Compound  Symmetry  Case  observed  Method  Remark  Ionization energy [eV]
trigonal ordered In0.5Ga0.5Se  No. 156  2D slab, thickness of 3 layers  -  r2SCAN+D3(BJ)  doubtful  5.29
Ge2SiC  R3m  (11-20) surface, 3.5 Å film  -  rSCAN  -  5.06
alpha-quartz SiO2  P3121  (0001) surface, 5.5 Å film  SiO2 (amorphous): ionisation energy 9.4 eV  HSE06@PBE  -  9.61
tetragonal ordered AlP0.8As0.2  No. 82  (100) slab, film thickness 13.2 Å  -  HSE06  -  5.46
cubic lead monotelluride  No. 225  (110) slab, film thickness 9.0 Å  PbTe (Fm-3m): ionisation energy 4.9 eV (photoemission threshold)  PBE  -  4.62
rhombohedral GaScMgO4  No. 160  (11-20) slab, film thickness 6.6 Å  -  LDA  -  6.19
rhombohedral GeSi3C3Sn  No. 160  (11-20) slab, film thickness 8.4 Å  -  r2SCAN  -  4.60
monoclinic SnHfSe4  No. 12  2D slab, number of layers: 1  -  HSE06@PBE  -  6.22
rhombohedral ordered InTe0.5Se0.5  No. 160  2D slab, number of layers: 1  -  PBE+D3(BJ)  doubtful  5.30
orthorhombic Ge2N2O  No. 36  (010) slab, film thickness 11.6 Å  -  HSE06@PBE  -  7.50
hafnium(IV) oxide  -  film with its surfaces parallel to the (100) planes, ca. 9 Å thick, outermost hafnium exchanged for tin  -  HSE06  -  6.38
rhombohedral Bi2Te2Se  No. 160  2D slab, number of layers: 1  -  LDA  doubtful  5.35
BiSbSe2Te  C2/m  sheet, 2 layers  -  vdW-DF-cx  -  5.41
GaInAl4Se6  -  2D slab  -  PBE0@PBE  doubtful  6.61
aluminum monophosphide  -  film with its surfaces parallel to the (110) planes, ca. 10 Å thick, outermost phosphorus exchanged for arsenic  -  PBEsol  -  5.46
VNbO4  I-4m2  (100) surface, 7.8 Å film  -  r2SCAN  -  4.91
tetragonal ordered In0.5Al0.5N  No. 122  (110) slab, film thickness 10.0 Å  -  r2SCAN+D3(BJ)  -  5.51
Sc6Se3TeS5  -  sheet  -  PBE  doubtful  6.29
rhombohedral Mg2AsI  No. 160  (11-20) slab, film thickness 6.6 Å  -  PBEsol  -  4.93
GeSb2SeTe3  -  2D slab  -  r2SCAN  doubtful  6.03
monoclinic ordered Ga0.75Al0.25N  No. 12  (010) slab, film thickness 6.0 Å  -  r2SCAN+D4  -  4.79
HfSnO4  Cmmm  (010) surface, 10.4 Å film  -  PBE  -  6.96
boron monoarsenide  -  point defect V_As^0 in a sheet, 32-site supercell  -  r2SCAN  -  5.27
trigonal potassium aluminium molybdate  No. 164  (10-10) slab, film thickness 4.9 Å  -  r2SCAN  -  6.49